Compound  Symmetry  Case  Theory  Remark  Result  experimental value
ordered Ge1.5Si1.5N4  P-6, #174  neutral Ge vacancy, 28 atoms per supercell  mBJ  -  total spin magnetic moment of the cell 4 Bohr magnetons; max. atomic spin moment ms 0.617 Bohr magnetons  -
silicon disulfide(0 0 1) surface  Pa-3, #205  11.4-Å-thick slab  HSE06  doubtful: the cells may differ in a second way, such as a distortion that only some of them made, so their differences needn't come from the stated change  CBM depth below vacuum 3.14 eV  -
silicon(1 1 1) surface  -  15.7-Å-thick slab passivated with hydrogen  HSEsol  -  E_vac − E_VBM 5.14 eV  -
Zn6S5Se  P3m1, #156  -  PBE  -  computed widest band gap in the vicinity of the Fermi level 1.492 eV; computed E_LUMO − E_HOMO 1.492 eV  -
rock-salt sodium bromide  Fm-3m, #225  Se replacing Br, sublattice concentration 1/16  MACE-MPA-0 (machine-learned potential)  -  substitution energy 2.43 eV  -
Ge3Si2C(11-20) surface  P3m1, #156  3.7-Å-thick slab  PBE+D3(BJ)  -  E_vac − E_VBM 4.70 eV  -
SnPtS4  P2/m  sheet, 2 layers  PBE  -  CBM depth below vacuum 4.88 eV  -
MoGeSi  I4mm  (110) surface, 4.6 Å film  rev-vdW-DF2  -  density of states N(E) averaged over approximately EF ± 0.2 eV 0.722 states/eV per atom  -
Sn2Mg2As3  R3m, #160  neutral Mg-on-Sn antisite (6-fold site), 28-atom supercell, referenced to the pure elements  PBE  -  formation energy E_f -0.88 eV  -
Nb2ZrBa3O9  P-3m1, #164  Bi replacing Nb, 16.7% Bi doping  PBEsol  -  cell length a 5.882 Å; c lattice constant 7.174 Å; average nearest-neighbor distance at the 6-coordinate dopant site 2.263 Å; relative change in mean atomic volume 3.377 %  -
PtSnS2Se2  P3m1, #156  Nb replacing Sn, sublattice concentration 1/4  r²SCAN  doubtful: it includes the strain energy of another functional's geometry  substitution energy -1.49 eV  -
In2GaScO6  R3, #146  -  SevenNet-l3i5 (machine-learned potential)  -  formation energy from the elements -2.09 eV/atom  -
In2Ga2AsSb3  Cm, #8  -  r²SCAN  -  mass per unit volume 5.536 g/cm^3; nearest-neighbor distance averaged over all atoms 2.630 Å; mean In–neighbor distance (4 nearest neighbors) 2.752 Å  -
wurtzite cadmium sulfide(11-20) surface  -  8.4-Å-thick slab  HSE06@PBE  -  computed E_gap 2.69 eV  bulk CdS (P63mc): band gap = 2.42 eV (bulk)
Ge2NPO(0 1 0) surface  Cc, #9  6.2-Å-thick slab  AM05  -  E_vac − E_VBM 5.43 eV  -
Ga3Ru  P42/mnm, #136  neutral Ga vacancy (3-fold site), 32-atom simulation cell, Ru-rich chemical potentials  PET-MAD-S 1.6 (machine-learned potential)  -  formation energy E_f 1.73 eV  -
CoFeB2(1 0 0) surface  Pmn21, #31  9.0-Å-thick slab  PBE  -  magnetic moment 0.29 μ_B/atom  -
MoW3S5Se3  Cm, #8  neutral S vacancy (site 3 of 5), 24-atom supercell, referenced to the pure elements  r2SCAN+rVV10  doubtful: it includes the strain energy of another functional's geometry  formation energy E_f 3.40 eV  -
Co2Fe2Mn  C2/m, #12  -  PBE  -  V/N 11.7 Å³ per atom  -
Zn3SeTe2  P3m1  neutral Te-on-Se antisite, 24-atom cell  HSE06@PBE  -  computed widest band gap in the vicinity of the Fermi level 1.649 eV; computed E_LUMO − E_HOMO 1.649 eV  -
α-magnesium hydride(0 0 1) surface  -  9.0-Å-thick slab  r2SCAN+D4  doubtful: it includes the strain energy of another functional's geometry  E_surf 0.83 J m⁻²  -
TiMgSnTe4  R3m, #160  nanosheet, 2L  rev-vdW-DF2  -  magnetic moment 0.06 μ_B/atom  -
zircon-type BNbO4  -  -  r²SCAN  -  computed widest band gap in the vicinity of the Fermi level 2.995 eV; computed E_LUMO − E_HOMO 2.995 eV  -
CoRuV2Si2(1 0 0) surface  Pmn21, #31  7.4-Å-thick slab  BLYP  -  computed E_gap 0.00 eV  -